{"formula": "Sn interstitial in a-Ir45Ta55", "case": "largest-void insertion with ionic relaxation, mean of the per-site values", "xc": "r2SCAN", "remark": "this method missed its lab check; a learned potential made the glass; other atoms move most in some hops; single hops understate the barrier to diffusion", "min E_m (single hop) [eV]": 1.61}